ferroelectric LiNbO3 (R3c), Si on Li's site
functional: HSE06 hybrid DFT
d_min(Si–O), q = +3: 1.79 Å
distance of the Si atom from the lattice site, charge +3: 0.24 Å
d_min(Si–O), q = +1: 1.75 Å
distance of the Si atom from the lattice site, charge +1: 0.28 Å

HfZrO4 (P-1), interstitial Si, an ordered alloy
functional: r2SCAN meta-GGA
d_min(Si–O), q = +4: 1.71 Å
d_min(Si–O), q = +2: 1.68 Å
d_min(Si–O), q = 0: 1.80 Å

hexagonal GeO2, Si substitutional on Ge
functional: r2SCAN meta-GGA
remark: this charge state isn't settled
d_min(Si–O), q = +1: 1.60 Å
distance of the Si atom from the lattice site, charge +1: 0.10 Å